- InGaZnO4 quenched into the amorphous state at 270 K ps⁻¹, O atom (bonded to 3 In and 1 Ga at 1.86 to 2.23 Å), no defects, quench #1: r²SCAN (remark: such values missed their lab check; a learned potential made the glass) ¹⁷O quadrupole coupling C_Q (eQV_zz/h) 1.80 MHz, asymmetry parameter of the nuclear quadrupole interaction 0.67
- rutile TiO2/SnO2 (110) superlattice, repeating sequence of 1 then 1 cation planes, unstressed cell: HSE06 on r2SCAN+rVV10 geometries (remark: not checked against measurements) formation energy ΔEf with respect to 0.5 TiO2 + 0.5 SnO2, both in the rutile structure 82.8 meV per formula unit